Computed values

| compound | space group | system | functional | remark | calculated Eg [eV] | expt. |
|---|---|---|---|---|---|---|
| GaIn₃Se₄ | #156 | -1.6% uniaxial deformation along [112̄0] | r2SCAN+D3(BJ) | - | 0.9 | - |
| Be₂CdS₂Se | #160 | - | r2SCAN | - | 1.5 | - |
| Br₂I₄K₂Nb | #139 | - | rVV10 | - | 0.0 | - |
| NbPt | #10 | - | r2SCAN | - | 0.0 | NbPt (phase not stated): band gap = 0 eV (a metal, no gap) |
| S₅SeTiZr₂ | #8 | under biaxial strain of -2.25% in the (001) plane, other dimensions fixed | HSE06+D3(BJ) | - | 1.0 | - |
| NbOBrI2 | C2/m | +1% biaxial strain in the (010) plane | rev-vdW-DF2 | - | 0.7 | - |
| Pb7SnS6Se2 | P2/m | -1.5% biaxial strain in the (100) plane | HSE06 | - | 0.4 | - |
| Ag₂F₈Mg | #97 | - | HSE06 | - | 3.2 | - |
| As₂CrV | #26 | - | optB86b-vdW | - | 0.0 | - |
| TlSb2Se | P-1 | - | HSE06 | - | 0.0 | - |
| CNPt₄Zr₄ | #12 | constrained to the Hf₄Zr₄CN lattice | HSE12s | - | 0.0 | - |
| LaPO4 | I41/a | - | SOGGA11-X | - | 9.3 | LaPO4 (P21/c): band gap = 8.7 eV |
| Cd₂Hg₃S₂Se₃ | #8 | -3.6% biaxial strain parallel to (100) | LDA | - | 0.0 | - |
| Si₈TaW₃ | #12 | - | PBEsol | - | 0.0 | - |
| fcc Al | - | sheared by +2.25% between the [001] and [110] axes | LDA | - | 0.0 | unstrained Al (Fm-3m): band gap = 0 eV (a metal, no gap) |
| Cl₆GePb₂ | #166 | - | HSE06 | - | 3.3 | - |
| Ca₃Ga₃Ge₂Pd | #189 | +3% biaxial strain parallel to (0001) | vdW-DF-cx | - | 0.0 | - |
| ScCrW4 | Cm | at 1.5 GPa | HSE06 | - | 0.0 | - |
| Cu₇Ni₂Sn₃ | #156 | at p = 20 GPa | revTPSS | - | 0.0 | - |
| TaSnTeS2Se | Cm | - | r2SCAN+rVV10 | - | 0.0 | - |
| GeHf₂O₈Zr | #111 | - | LAK | - | 4.4 | - |
| WTiS2Se2 | P3m1 | on the lattice of WZrS2Se2 | optB88-vdW | - | 0.0 | - |
| Ga₃N₂Y₃Zn₂ | #166 | - | HSE06 | - | 0.0 | - |
| C4Br4S3 | P-1 | - | DD-r2SCANH | - | 3.8 | - |
| Se₈Ta₂VW | #156 | constrained to the Ta₂WVS₈ lattice | HSE06 | - | 0.0 | - |
| InMo₄Ti | #216 | - | r2SCAN+rVV10 | - | 0.0 | - |
| TiNi2Ga | P4/mmm | -0.8% biaxial strain in the (001) plane | r2SCAN | - | 0.0 | - |
| BaTiO3 | I4/m | - | HSE06 | - | 3.9 | BaTiO3 (perovskite, P4mm): band gap = 3.3 eV (approximate) |
| Ba₂BiCa₂SSb | #107 | - | HSE03 | - | 0.9 | - |
| Cd₂GaLiSSe₃ | #9 | - | B1WC | - | 1.4 | - |
| scheelite-type KO₄Tc | #88 | - | PBEsol | - | 3.4 | - |
| As₄GeS₇ | #164 | constrained to the GeSb₄S₇ lattice | rev-vdW-DF2 | doubtful: the gap is so narrow that the bands may be crossed or inverted | 0.1 | - |